Q: What does WC give for KMgZn3AsO3 (Amm2, orthorhombic)?
A: The energy of formation is -1.16 eV per atom.